Benchmark for ZnS (R3m)

### Lattice constant c
| source | value | notes |
|---|---|---|
| DFT-PBE | 37.79 Å | calculated |
| hybrid DFT (HSE06) | 37.63 Å | calculated |
| DFT-PBEsol | 37.19 Å | calculated |
| DFT (r2SCAN) | 37.4 Å | calculated |
| measured | 37.44 Å | 12R, hexagonal axes |

### Lattice constant a
| source | value | notes |
|---|---|---|
| hybrid DFT (HSE06) | 3.835 Å | calculated |
| DFT-PBEsol | 3.786 Å | calculated |
| DFT-PBE | 3.848 Å | calculated |
| DFT (r2SCAN) | 3.808 Å | calculated |
| measured | 3.82 Å | 12R |